Within r2SCAN, Al$_{8}$Cu in I4/mmm (biaxially strained by +1% in the (001) plane) is found to have a cell parameter a of 8.464 angstrom, a length of lattice vector c of 3.917 angstrom, a ρ of 3.307 g cm⁻³, an average nearest-neighbor distance of 2.763 angstrom, a shortest center-to-vertex distance in the Cu coordination polyhedron of 2.759 angstrom and a longest Cu–neighbour distance in the first coordination sphere of 2.789 angstrom.
GdLa$_{6}$Se$_{8}$ in Fm-3m was studied in PBEsol+U (remark: doubtful), where its near-Fermi-level density of states (DOS, window half-width ≈ 0.4 eV) equals 0.493 states/eV per atom.
Within PBEsol, FeNi5 in Cmmm is found to have a cell parameter a of 3.478 angstrom, a unit-cell parameter b of 10.39 angstrom, a length of lattice vector c of 3.489 angstrom, a ρ of 9.201 g cm⁻³, an average nearest-neighbor distance of 2.443 angstrom and a shortest center-to-vertex distance in the Fe coordination polyhedron of 2.440 angstrom.
Al$_{2}$Co$_{3}$PtRh$_{2}$ in Pmmm was studied in HSE06, where its E$_{f}$ equals -0.67 eV per atom.
AgCaCoSi$_{2}$ in I-4m2 was studied in r2SCAN, where its ρ equals 5.108 g cm⁻³, its average nearest-neighbor distance equals 2.563 angstrom, its cell parameter a equals 4.119 angstrom, its length of lattice vector c equals 10.08 angstrom and its Ag-site bond length averaged over the 4 nearest neighbours equals 2.451 angstrom.
Within r2SCAN, Hf$_{8}$Mo in I4/mmm (remark: without LO-TO splitting) is found to have a highest-frequency Γ mode without LO–TO splitting of 183 1/cm.
Within MACE-MPA-0 (machine-learned potential), Cu$_{6}$F$_{8}$Sr in R-3 (biaxially strained by +2.25% in the (0001) plane) is found to have an E$_{strained}$ − E$_{unstrained}$ of 2.903 meV atom⁻¹ and a ⟨σ$_{∥}$⟩ (tension positive) of 1.550 GPa.
PtZn$_{3}$ in I4/mmm was studied in HSE06, where its near-Fermi-level density of states (DOS, window half-width ≈ 0.2 eV) equals 0.183 states/eV per atom, its mean Fermi velocity ⟨v$_{F}$⟩ equals 11.68 10⁵ m/s, its Voigt–Reuss–Hill shear modulus equals 56.69 GPa, its aggregate Young's modulus Y (VRH) equals 149.5 GPa, its C$_{11}$ equals 180.0 GPa and its C$_{12}$ equals 142.2 GPa.